B2GP-PLYP-D3(BJ)//ωB97X-D3(BJ) predicts that the gas-phase dissociative ionization e⁻ + Si(OEt) → Si⁺ + OEt + 2 e⁻ (remark: not checked against measurements; a structure keeps a stray imaginary mode) has a 0 K thermochemical limit for the reaction of 12.55 eV.

HSE06-D3(BJ)//r2SCAN+rVV10 predicts that WCl5 adsorbed on amorphous SiO2 with 4.1 OH per nm² (1.45 nm² cell) (remark: not checked against measurements; one patch of a glass that a learned potential made; the slab has a lower form) has a molecular adsorption energy (negative if bound) of -1.20 eV.

r2SCAN+rVV10 predicts that the tetragonal P42/nmc phase of HfO2 with W substituting on 6.25% of the cation sublattice, charge-balanced by vacancies on 3.12% of the cation sites (unstressed, disorder represented by a single Hf29W2O64 quasirandom cell) (remark: this method missed its lab check; the tetragonal cell is distorted, and is tetragonal only on average) has a total energy difference with respect to the polar Pca2_1 polymorph of 30.6 meV per formula unit.

r2SCAN+rVV10 predicts that the band of the antisymmetric Si-H stretch of SiH3 bonded to Ge (one mode per cell) at the reacting site before the step SiH3* → SiH* + H2(g) (at two bonded surface atoms (Ge-SiH3 and Ge-H)) on Ge(110) with adsorbed H covering the rest of the surface (lateral cell size 1.4 nm²) has a d_avg of the bonds involved in the stretching mode of 1.486 angstrom and a bond-projected interatomic force constant in Cartesian coordinates of 16.6 eV/Å².

BEEF-vdW on rescaled rev-vdW-DF2 geometries predicts that C in place of one N atom 2.1 Å below the TiN(100) surface (remark: the same calculation in rev-vdW-DF2 missed its lab check on pure metals) has a substitution energy (C taken from gaseous CH4 minus 2 H2, N returned to gaseous NH3 minus 3/2 H2) of 1.63 eV and an energy of the impurity at this site relative to the same kind of site 4.3 Å deep (negative means more stable here) of -0.12 eV.

ωB97M-V/SMD//B3LYP-D4 gives the process CH3C(O)OOH + SiH(GeH3)2(SiH3) → CH3COOH + SiH(GeH3)(SiH3)(OGeH3) in the aqueous phase (in pure water, 1 M undissociated molecules, continuum solvation only) (remark: checked against only a few measurements) a Gibbs free energy change for the reaction at 25 °C of -409.5 kJ/mol and a change in electronic energy on reaction of -414.2 kJ/mol.

HSE06 predicts that an O vacancy with added F near the interface of amorphous Al2O3 on bixbyite In2O3(001) (1.2 Å into the amorphous Al2O3 from interface 1) (remark: one site in one model; a lower structure may be missing; not checked against measurements) has a binding energy (positive if bound) relative to interstitial F 5.2 Å into the amorphous Al2O3 (Fermi level at the VBM of bixbyite In2O3) of 0.60 eV, a binding energy (positive if bound) relative to interstitial F 5.2 Å into the amorphous Al2O3 (Fermi level at mid-gap of bixbyite In2O3) of 1.95 eV and a binding energy (positive if bound) relative to interstitial F 5.2 Å into the amorphous Al2O3 (Fermi level at the CBM of bixbyite In2O3) of 1.95 eV.

PBEsol + Landauer transport predicts that S at the Σ3 (111) symmetric tilt boundary about [1-10] in bcc Mo (interstitial solute, areal density 5.82 nm⁻²) (remark: the same calculation in r2SCAN missed its lab check on pure metals' clean boundaries; the solute changed the boundary's structure; may not be converged) has a segregation-induced change in GB specific resistance of 0.444 fΩ m², a resistance–area product (RA) of 1.22 fΩ m², a mean electron reflection probability of 60.3 % and an area-normalized Landauer conductance of 0.4957 ×10¹⁵ S/m².

vdW-DF2 gives BH3 on the bare ruthenium (0001) surface (non-dissociative adsorption, θ = 0.99 nm⁻²) a min. d(B–Ru), adsorbate B to surface Ru of 2.23 angstrom.

ωB97M-V without VV10//ωB97X-D3(BJ) predicts that gaseous HfI(NMe2)2 (name: bis(dimethylamido)iodohafnium) has a μ of 3.25 D.

HSE06-D3(BJ)//r2SCAN+rVV10 predicts that the etch step CCl4(g) → CCl2 (near the surface, with no covalent bond to it) + Cl (on 1 Ge) + Cl (on 1 Si) (CCl4 breaking its C-Cl bond) on bare Si0.5Ge0.5(100), with buckled dimers (p(2×2)) (periodic slab with a lateral area of 1.22 nm²) (remark: not checked against measurements; one random arrangement of the alloy) has an adsorption energy ΔE_ads of the unreacted species (more negative = more strongly bound) of -0.38 eV and a ΔE (separated reactants → product) of -1.73 eV.

r2SCAN predicts that Ni on Si's site at the Si core of the basal 30° Shockley partial in SiC (P63mc) (4H polytype, Burgers vector 1/3⟨1-100⟩, line along ⟨11-20⟩, glide plane (0001), core structure: glide set, with its core atoms paired along the line, one defect per 12.3 Å of line) has a nearest-neighbour distance of Ni in the bulk, charge state -1 of 1.97 angstrom, a Löwdin partial charge of Ni in the bulk for the -1 charge state of 1.12 e and a Hirshfeld magnetic moment of Ni in the bulk in charge state -1 of 1.58 μB.

r2SCAN+rVV10 gives an Al atom (in CH3Al; bonded to C, and to 3 Co of the surface) of reacted AlMe2Cl (split into CH3Al (on Co), CH3 (on Co) and Cl (on Co)) on bare Co(0001) (coverage 1.19 per nm²) (remark: other products may be lower) an Al-C bond distance of 1.94 angstrom, a shortest Al–Co bond length to the surface of 2.39 angstrom, a max. Al-Co bond length (adsorbate-substrate) of 2.46 angstrom and a Δz above the uppermost heavy atom of the adsorbate-free surface of 1.9 angstrom.

r2SCAN+rVV10//rev-vdW-DF2 predicts that SiF4 adsorbed on Si-terminated IrSi(011) (axes b < a < c) (remark: the same calculation in rev-vdW-DF2 missed its lab check) has a surface binding energy of the adsorbate, E_b (negative if bound) of -0.33 eV and a formation energy relative to HF(g), SiH4(g) and H2(g) of -5.87 eV.

TASK on r2SCAN geometries predicts that the coherent (111) twin boundary in cubic InSb (F-43m, #216) (rotational twin, periodic images 34 Å apart) (remark: not checked against measurements; a shift away from the gap comes only from the repetition) has a theoretical bandgap narrowing of -0.003 eV, a valence band maximum relative to that of the perfect crystal of 0.006 eV and a conduction band minimum relative to that of the pristine bulk of 0.009 eV.

transition-state theory on rev-vdW-DF2//r2SCAN+rVV10 (no better than guessing on published processes) gives the initial uptake of Si2H6 with no inhibitor on bare Si(100), with buckled dimers (p(2×2)) versus dried amorphous SiO2, with strained, exposed Si and 1.4 free OH per nm² (precursor at 10 Pa) (remark: this method missed its lab check on sticking probabilities; first steps on ideal surfaces, not a film's selectivity; one patch of a glass that a learned potential made; the limits are for a further step that takes 1 s or no time; the slab has a lower form; this approach missed its lab check on selectivity; uptake on dried SiO2 may be too low) a decadic logarithm of the uptake rate on bare Si normalized to that on dried SiO2 (lower limit, 400 °C) of 3.0, a decadic logarithm of the uptake rate on bare Si normalized to that on dried SiO2 (lower limit, 500 °C) of 1.4, a decadic logarithm of the uptake rate on bare Si normalized to that on dried SiO2 (lower limit, 600 °C) of 1.4, an upper bound on log10 of the uptake rate ratio of bare Si to dried SiO2 at 400 °C of 4.3, an upper bound on log10 of the uptake rate ratio of bare Si to dried SiO2 at 500 °C of 6.0 and an upper bound on log10 of the uptake rate ratio of bare Si to dried SiO2 at 600 °C of 6.7.

r2SCAN+rVV10 predicts that an inhibitor layer of aniline (bound by aniline + NH2* → C6H6N* + NH3) on aminated monoclinic HfO2(001), with 3.8 bridging NH2 and 3.8 bridging OH per nm² (1.06 nm² cell, 0.9 molecules per nm²) (remark: the slab has a lower form) has a slab E_HOMO (vacuum level = 0) of -5.32 eV and a conduction band minimum of the slab relative to vacuum of -2.16 eV.

ωB97M-V/SMD//B3LYP-D4 predicts that the third transition state in the aqueous cleavage of the Si-N bond of Si(OH)2-NH in the ring Si(OH)2NH(SiH2NH)3 (a cluster model of silicon nitride) by acid hydrolysis with H3O⁺ (3 further explicit waters, etchant at 1 mol/L, associative path; at this point: Si-N breaks) has a Wiberg bond order (WBO) of the silicon–nitrogen bond to the leaving group of 0.24, an IAO-derived charge of the silicon center of 1.84 e and a leaving-nitrogen IAO charge of -0.97 e.

r2SCAN+rVV10 predicts that Ca-doped m-Hf0.5Zr0.5O2 (P21/c), 3.12 cat% Ca, with 1.56% compensating O vacancies (ε_xx = ε_yy = 0% referred to the polar phase's (111) plane, this phase's own lowest-energy orientation, one SQS realization, Zr16Hf15CaO63) (remark: not checked against measurements; the monoclinic phase is strongly distorted) has a mean static dielectric constant at fixed strain of 28.9, a static out-of-plane κ at fixed strain, long axis ≈55° and twofold axis ≈55° from the film normal, normal within its acute angle of 23.3, a mean optical dielectric constant of 4.67, a lowest principal static dielectric constant at constant strain of 16.6, a second-largest principal static permittivity at constant strain of 23.9 and a largest principal static dielectric constant at fixed strain of 46.2.

r2SCAN+rVV10 predicts that a rearranged OH-bearing amorphous InGaZnO4 surface at an adsorbed HF coverage of 0.9 nm⁻² (lateral cell area of 1.16 nm²) (remark: one patch of a glass that a learned potential made) has a q_O from Bader analysis before modification, averaged over surface O that will bond to 1 added H of -1.25 e, an average Bader charge on surface O atoms with 1 added H, after surface modification of -1.27 e, an avg. O-Ga back bond length, surface before modification, intact bonds, surface O with 1 added H of 1.800 angstrom and a mean d(O–Ga) of intact back bonds, post-modification, surface O with 1 added H of 1.916 angstrom.

PBE0-D3(BJ)//ωB97X-D3(BJ) predicts that the gas-phase reaction Hf(N(CH3)2)3Cp + SiH(NH2)3 → HfH(N(CH3)2)2Cp + Si(NH2)3(N(CH3)2) (second reactant: a molecular model of a hydride on nitride; surface modeled: silicon nitride) (remark: not checked against measurements) has an enthalpy change from reactants to products at 298 K of 16.3 kJ/mol.

scalar-relativistic r2SCAN gives an isolated pair of neutral Ge and Se atoms (lowest electronic state found) an E(HOMO) at a distance of 0.6 Å of -2.69 eV, an E(HOMO) at a distance of 0.7 Å of -2.54 eV, an E(HOMO) at a distance of 0.8 Å of -2.81 eV, an E(HOMO) at a distance of 0.9 Å of -3.25 eV, an E(HOMO) at a distance of 1 Å of -3.72 eV and an E(HOMO) at a distance of 1.1 Å of -4.19 eV.

harmonic transition-state theory on RPBE//rev-vdW-DF2 gives the splitting of SiClCH3* into CH3* and SiCl* on the Mo3Si(110) surface with silicon as the outermost layer a log10 of the forward rate coefficient in s⁻¹ at 200 °C of -0.7, a log10 of the forward rate coefficient in s⁻¹ at 300 °C of 1.6, a log10 of the forward rate coefficient in s⁻¹ at 400 °C of 3.2 and a log10 of the reverse reaction rate per site in s⁻¹ at unit coverages and 300 °C of 1.5.

HSE06 predicts that Al on Mg's site in rutile MgF2 (P42/mnm) (with the pure elements as reservoirs) (remark: a lower state may be missing; not checked against measurements) has a defect formation energy E^f for a mid-gap Fermi level of -0.42 eV, a favoured charge state with the Fermi energy at the middle of the band gap of 1 e and a defect formation energy at the valence band maximum (q = +1) of -5.16 eV.